{"formula": "monoclinic K₆O₇Si₂", "sg": "P2₁/c", "case": "uniaxial [010] strain of +1.6%", "xc": "LDA", "computed smallest direct gap [eV]": 3.484}
{"formula": "orthorhombic FeNbO₄", "sg": "F222", "xc": "r2SCAN", "magnetic moment [μB per atom]": 0.00}
{"formula": "monoclinic C₂NbSi", "sg": "Cm", "xc": "LDA", "density [g/cm³]": 5.411, "mean distance to the nearest neighbour [Å]": 1.925, "lattice constant a [Å]": 26.88, "lattice constant b [Å]": 3.125, "lattice constant c [Å]": 5.319, "β of the conventional cell [°]": 95.11}
{"formula": "tetragonal Ga₄Mn₃Ni₉", "sg": "P4/mmm", "case": "ε_biax = +0.8% in the (001) plane", "xc": "PBE", "strain normal to the (001) plane [%]": -1.178}